DFT results

Task: estimate the PET-OMat-S (machine-learned potential) result for the (100) face of ordered Hg0.5Zn0.5Te (Pmn21) (6.6 Å film).
Answer: surface formation energy 0.17 J/m2

Q: What does PET-OMat-S (machine-learned potential) give for the (010) surface of Pb2SnS3 (Imm2) (8.8 Å film)?
A: The surface formation energy is 0.22 J/m2.

Q: What does SevenNet-0 (machine-learned potential) give for the (110) face of Fe2Mn5Ni3 (Cmmm) (9.3 Å film)?
A: The surface formation energy is 1.68 J/m2.

Task: estimate the HSE06 hybrid DFT result for the (110) face of CrPt5 (P4/mmm) (7.7 Å film) (remark: doubtful: it includes the strain energy of another functional's geometry).
Answer: surface formation energy 1.87 J/m2

Task: estimate the optPBE-vdW result for the (100) surface of ScRuNiSi2 (I-4m2) (11.5 Å film) (remark: doubtful: it includes the strain energy of another functional's geometry).
Answer: surface formation energy 2.12 J/m2

Q: What does HSEsol give for the (001) face of AuTe4Y5 (I4/m) (9.1 Å film) (remark: doubtful: it includes the strain energy of another functional's geometry)?
A: The surface formation energy is 0.63 J/m2.

Task: estimate the HSE06 hybrid DFT result for the (10-10) face of InMg5 (R32) (4.7 Å film) (remark: doubtful: it includes the strain energy of another functional's geometry).
Answer: surface formation energy 0.76 J/m2

Task: estimate the DFT (PBEsol) result for the (100) face of PuOF (plutonium(III) oxyfluoride) (P4/nmm) (3.9 Å film).
Answer: surface formation energy 0.79 J/m2

Task: estimate the HSE06 hybrid DFT result for the (11-20) face of ordered Ga0.75Al0.25P0.25Sb0.75 (P3m1) (6.3 Å film).
Answer: surface formation energy 0.50 J/m2

Q: What does r2SCAN meta-GGA give for the (11-20) face of GdOPZn (R-3m) (3.9 Å film)?
A: The surface formation energy is 0.98 J/m2.

Measurements on Au (Fm-3m) find a mean surface energy of 1.39 J/m² (at the melting point).
Task: estimate the EAM (force field) result for the (311) face of body-centered cubic gold (12.2 Å film).
Answer: surface formation energy 0.81 J/m2

Q: What does HSE06 hybrid DFT give for the (010) surface of MgOsO4 (Cmmm) (13.0 Å film) (remark: doubtful: it includes the strain energy of another functional's geometry)?
A: The surface formation energy is 0.73 J/m2.

Q: What does r2SCAN meta-GGA give for the (100) face of zircon-type lutetium vanadate (3.5 Å film)?
A: The surface formation energy is 0.79 J/m2.

Q: What does r2SCAN meta-GGA give for the (11-20) face of AuBiPdSn (P3m1) (8.6 Å film)?
A: The surface formation energy is 0.71 J/m2.

Task: estimate the SevenNet-l3i5 (machine-learned potential) result for the (100) surface of Ti2C (Pnma) (14.9 Å film).
Answer: surface formation energy 2.11 J/m2

Q: What does HISS give for the (100) face of Bi4Sc5Sn (I4/m) (9.4 Å film) (remark: doubtful: it includes the strain energy of another functional's geometry)?
A: The surface formation energy is 0.84 J/m2.

Q: What does WC give for the (100) face of MgRbSb (P4/nmm) (12.1 Å film) (remark: doubtful: it includes the strain energy of another functional's geometry)?
A: The surface formation energy is 0.47 J/m2.

Q: What does MACE-MPA-0 (machine-learned potential) give for the (001) face of NiPd2 (I4/mmm) (10.9 Å film)?
A: The surface formation energy is 1.50 J/m2.

Task: estimate the DFT (PBEsol) result for the (100) surface of YFeF6 (C2/m) (10.5 Å film).
Answer: surface formation energy 0.85 J/m2

Task: estimate the HSE06 hybrid DFT result for the (110) face of PdPt4Ti5 (P4/mmm) (7.9 Å film) (remark: doubtful: it includes the strain energy of another functional's geometry).
Answer: surface formation energy 2.13 J/m2

Q: What does r2SCAN+D4 give for the (11-20) face of BaBi2O6 (P-31m) (5.6 Å film)?
A: The surface formation energy is 0.97 J/m2.

Q: What does vdW-DF-cx give for the (100) face of AsIrZr (Imm2) (6.2 Å film) (remark: doubtful: it includes the strain energy of another functional's geometry)?
A: The surface formation energy is 1.97 J/m2.

Q: What does vdW-DF3-opt1 give for the (010) face of CLaSc (Pmmn) (4.6 Å film) (remark: doubtful: it includes the strain energy of another functional's geometry)?
A: The surface formation energy is 1.05 J/m2.

Task: estimate the PBEsol+D3 result for the (100) surface of CdIn2GeAs4 (I-42m) (12.0 Å film) (remark: doubtful: it includes the strain energy of another functional's geometry).
Answer: surface formation energy 1.14 J/m2

Q: What does DFT (PBEsol) give for the (11-20) surface of InAl3As2Sb2 (R3m) (6.4 Å film)?
A: The surface formation energy is 0.65 J/m2.

Task: estimate the r2SCAN meta-GGA result for the (010) surface of SrZnO2 (Pna21) (10.8 Å film) (remark: doubtful: it includes the strain energy of another functional's geometry).
Answer: surface formation energy 0.75 J/m2

Task: estimate the BLYP result for the (100) face of CPZr3 (Cmcm) (5.2 Å film) (remark: doubtful: it includes the strain energy of another functional's geometry).
Answer: surface formation energy 1.99 J/m2

Q: What does mBEEF give for the (100) surface of ScPdAg (I4mm) (8.5 Å film) (remark: doubtful: it includes the strain energy of another functional's geometry)?
A: The surface formation energy is 1.43 J/m2.

Task: estimate the DFT (PBEsol) result for the (010) surface of TiNbMoCo (Imm2) (8.5 Å film).
Answer: surface formation energy 2.42 J/m2

Q: What does HSE06 hybrid DFT give for the (100) face of Co3Fe4Pd (I4/mmm) (5.8 Å film) (remark: doubtful: it includes the strain energy of another functional's geometry)?
A: The surface formation energy is 2.15 J/m2.

Task: estimate the HSE06 hybrid DFT result for the (100) face of Cu2GeS3 (copper germanium sulphide) (Imm2) (7.5 Å film) (remark: doubtful: it includes the strain energy of another functional's geometry).
Answer: surface formation energy 0.32 J/m2

Task: estimate the DFT (PBEsol) result for the (110) face of AuInZr (F-43m) (20.4 Å film).
Answer: surface formation energy 1.82 J/m2